[r²SCAN, of the electrons alone] Th(CN2)2 [I4/mmm]: birefringence Δn = 0.728, refr. index = 2.160
[hybrid DFT (HSE06)] CaMgNH [P3m1]: calculated energy gap = 3.52 eV
[the Bethe-Salpeter equation (on r²SCAN's bands)] WO₂Cl₂ [Fmm2]: BSE binding energy of the lowest singlet exciton = 0.956 eV, energy offset ΔE of the lowest optically bright exciton from the lowest singlet state = 268 meV, total oscillator strength per unit volume of the lowest-energy bright exciton = 0.17 per nm³, singlet–triplet exchange splitting of the lowest exciton = 340.9 meV
[hybrid DFT (HSE06)] Y₂CF₂ [P3̄m1]: calculated energy gap = 1.95 eV
[G0W0 from r²SCAN (with r²SCAN's spin-orbit coupling added)] Ca₂ScSbO₆ [R3]: calculated G0W0+SOC direct band gap = 6.83 eV, lowest direct bandgap relative to the fundamental bandgap (one-shot GW with spin-orbit interaction) = 0.16 eV
[r²SCAN+rVV10] LaAlSi₂ [P3̄m1]: ρ_calc = 4.27 g/cm^3, formation energy with respect to competing phases = -7 meV per atom, cohesive energy of the solid = 4.97 eV atom⁻¹, total density of states (TDOS) at EF = 0.28 per eV per atom
[hybrid DFT (HSE06)] Li4(OH)2Se [C2/m]: calculated energy gap = 3.72 eV
[DFT (r2SCAN)] Ta₅Ge₃ [I4/mcm]: transport spin polarisation Pt (negative for minority spin) = 0.0 %, smallest unscreened plasma frequency for any polarisation direction = 2.27 eV, max. eigenvalue of the ωp tensor = 2.87 eV, resistivity–MFP product = 27.5 10⁻¹⁶ Ω m², resistivity times electron mean free path along the axis where the product is smallest = 23.7 10⁻¹⁶ Ω m², highest ρλ among the transport axes = 29.9 10⁻¹⁶ Ω m²